Calculated properties

Formula & Space group & experiment & Theory & Result \\
\hline
MgMn$_3$Al$_2$Ge$_2$ (magnesium manganese aluminum germanide) & P$\bar{4}$m2 & - & r2SCAN & FM stabilisation energy against the most favourable competing order -41 meV per magnetic atom \\
LiAlH$_4$ (lithium aluminum hydride) & P2/c & LiAlH4 (P21/c): cohesive energy 1472.7 kJ/mol (298 K); LiAlH4 (monoclinic, P21/c): density 0.917 g/cm³ & r2SCAN & mass density 1.25 g/cm3; signed distance to the hull of all other phases (positive above) 10 meV/atom; cohesive energy 2.64 eV per atom \\
Sr$_2$CuNiCoFeN$_4$ & P2 & - & r2SCAN & calculated band-gap energy 0.0 eV \\
CaFeO$_3$ (calcium iron oxide) & Pnma & - & HSE06 & calculated E$_g$ (direct) 0.83 eV \\